- Ge3Si3N8 (#44), +2% biaxial strain in the (001) plane, other dimensions held: PET-OMAD-S (machine-learned potential) strain energy per atom 13.79 meV per atom, average in-plane stress (tensile positive) 11.51 GPa
- RbGaCuAs2 (P-4m2), at 8 GPa: DFT-LDA a 3.677 Å, c-axis lattice parameter 8.056 Å, ρ_calc 5.620 g/cm³, nearest-neighbor distance averaged over all atoms 2.550 Å, smallest first-neighbour distance of rubidium 3.065 Å, first-shell Rb bond distance (max.) 3.065 Å
- Cd4S3Te (#8): DFT (PBEsol) formation energy per atom -0.54 eV per atom
- ε-tantalum mononitride (#189): r2SCAN meta-GGA formation energy per atom -1.37 eV per atom [measured: TaN (phase not stated): formation enthalpy -58.2 kcal/mol (298 K)]